First-principles data

DFT-PBE run on ReSTe, two-dimensional structure (remark: doubtful) finished: work function φ = 3.82 eV
DFT-PBE run on WPt2O6, two-dimensional structure finished: work function φ = 7.19 eV
rev-vdW-DF2 run on Zr3Se4Te2, sheet (remark: doubtful) finished: work function φ = 5.37 eV
DFT-PBEsol run on ordered CdS0.5Se0.25Te0.25, two-dimensional structure (remark: doubtful) finished: work function φ = 4.56 eV